Crystal	Space group	Functional	Result
Mg1 O6 W1 Zr1	P4_2nm	r2SCAN	mean Bader basin volume (Mg) 4.7 Å³; mean Bader basin volume (Zr) 10.1 Å³; mean Bader basin volume (W) 8.5 Å³; mean Bader basin volume (O) 13.5 Å³
sodium hexanitrorhodate(III)	R-3m	r2SCAN	mean Bader basin volume (Na) 8.5 Å³; mean Bader basin volume (Rh) 12.6 Å³; mean Bader basin volume (N) 7.5 Å³; mean Bader basin volume (O) 15.4 Å³
Np1 O6 Yb2	P4_2/mnm	r2SCAN+U	mean Bader basin volume (Yb) 12.4 Å³; mean Bader basin volume (Np) 14.1 Å³; mean Bader basin volume (O) 14.7 Å³
Sb4 Sc5 Se1	Immm	r2SCAN	mean Bader basin volume (Sc) 12.1 Å³; mean Bader basin volume (Sb) 37.9 Å³; mean Bader basin volume (Se) 32.1 Å³
MgCdGa4S8	P-4	r2SCAN	mean Bader basin volume (Mg) 6.5 Å³; mean Bader basin volume (Cd) 19.9 Å³; mean Bader basin volume (Ga) 12.5 Å³; mean Bader basin volume (S) 29.9 Å³
Ag5 Pt1	Cmmm	r2SCAN	mean Bader basin volume (Pt) 19.6 Å³; mean Bader basin volume (Ag) 16.3 Å³
Ag1 Ga2 Mg1	C2/c	r2SCAN	mean Bader basin volume (Mg) 7.4 Å³; mean Bader basin volume (Ag) 24.6 Å³; mean Bader basin volume (Ga) 21.6 Å³
Al1 Ca1 Cu2 Ga1	P4/nmm	r2SCAN	mean Bader basin volume (Ca) 13.9 Å³; mean Bader basin volume (Cu) 21.5 Å³; mean Bader basin volume (Ga) 18.7 Å³; mean Bader basin volume (Al) 12.7 Å³
Cu1 La1 Si2	Cmcm	r2SCAN	mean Bader basin volume (La) 21.3 Å³; mean Bader basin volume (Cu) 14.7 Å³; mean Bader basin volume (Si) 19.5 Å³
Cs1 La1 Te2	R-3m	r2SCAN+rVV10	mean Bader basin volume (Cs) 41.2 Å³; mean Bader basin volume (La) 24.1 Å³; mean Bader basin volume (Te) 52.9 Å³
Sn2P2S6	R-3	r2SCAN+rVV10	mean Bader basin volume (Sn) 23.9 Å³; mean Bader basin volume (P) 11.2 Å³; mean Bader basin volume (S) 28.4 Å³
CsWOBr4	C2	r2SCAN+U+rVV10	mean Bader basin volume (Cs) 35.7 Å³; mean Bader basin volume (W) 12.5 Å³; mean Bader basin volume (O) 14.2 Å³; mean Bader basin volume (Br) 35.4 Å³
Fe9 Mg2 Zr1	R-3m	r2SCAN	mean Bader basin volume (Mg) 5.9 Å³; mean Bader basin volume (Zr) 14.8 Å³; mean Bader basin volume (Fe) 15.8 Å³
Na3 Pu1 Te6 Ti2	C2/m	r2SCAN+rVV10	mean Bader basin volume (Na) 10.0 Å³; mean Bader basin volume (Pu) 22.8 Å³; mean Bader basin volume (Ti) 12.3 Å³; mean Bader basin volume (Te) 44.3 Å³
K3NaFe2O8	P-3m1	r2SCAN+U	mean Bader basin volume (K) 19.0 Å³; mean Bader basin volume (Na) 7.8 Å³; mean Bader basin volume (Fe) 7.5 Å³; mean Bader basin volume (O) 17.0 Å³
Ga2 La2 Zn15	R-3m	r2SCAN	mean Bader basin volume (La) 22.1 Å³; mean Bader basin volume (Zn) 15.6 Å³; mean Bader basin volume (Ga) 17.6 Å³
Li1 Pu2 Rb3 S6	C2/m	r2SCAN+rVV10	mean Bader basin volume (Rb) 27.2 Å³; mean Bader basin volume (Li) 4.3 Å³; mean Bader basin volume (Pu) 18.9 Å³; mean Bader basin volume (S) 33.0 Å³
Ge3 Hf4 Mo1	I4/mcm	r2SCAN	mean Bader basin volume (Hf) 15.5 Å³; mean Bader basin volume (Mo) 17.8 Å³; mean Bader basin volume (Ge) 21.1 Å³
Y2MgRh4Ga3	P-4m2	r2SCAN	mean Bader basin volume (Y) 15.9 Å³; mean Bader basin volume (Mg) 6.0 Å³; mean Bader basin volume (Rh) 23.9 Å³; mean Bader basin volume (Ga) 15.7 Å³
PaO2	Fm-3m	r2SCAN	mean Bader basin volume (Pa) 16.2 Å³; mean Bader basin volume (O) 12.0 Å³
Au2 Sn3 Sr1	C2/m	r2SCAN	mean Bader basin volume (Sr) 19.9 Å³; mean Bader basin volume (Au) 27.9 Å³; mean Bader basin volume (Sn) 26.6 Å³
Mg1 Pd6 Ti1	P4/mmm	r2SCAN	mean Bader basin volume (Mg) 5.5 Å³; mean Bader basin volume (Ti) 9.5 Å³; mean Bader basin volume (Pd) 17.5 Å³
Ni1 Se4 Sn1	Imma	r2SCAN	mean Bader basin volume (Ni) 10.7 Å³; mean Bader basin volume (Sn) 16.9 Å³; mean Bader basin volume (Se) 29.1 Å³
Ag1 Mg2 Pd2 Sc5	P4/mbm	r2SCAN	mean Bader basin volume (Sc) 14.2 Å³; mean Bader basin volume (Mg) 17.2 Å³; mean Bader basin volume (Pd) 37.7 Å³; mean Bader basin volume (Ag) 35.6 Å³